We ran CCSD(T)//ωB97X-D3(BJ) on the gas-phase dissociation ZrMe3 → ZrMe2 + CH3 (remark: not checked against measurements; a ground state's spin is unsure) and found that its BDE at 0 K is 3.22 eV.

When the gas-phase dissociation SnF4(PMe3) → SnF3(PMe3) + F is calculated with B2GP-PLYP-D3(BJ)//ωB97X-D3(BJ) (remark: not checked against measurements), the BDE at 0 K is 4.87 eV.